Computed values

When Si₃Ge (space group P-4m2) in which Pb replaces 3.12% of the Ge atoms (3.8×10²⁰ cm⁻³) (ordered alloy at its undoped r2SCAN lattice constants, regularly spaced neutral dopants with local -42m symmetry) is calculated with r2SCAN meta-GGA (remark: not checked against measurements), the avg. NN bond length at the Pb atom is 2.570 Å, the shift of Pb away from its nominal lattice site is 0.00 Å and the mean undoped-host bond length at the substitution site is 2.396 Å.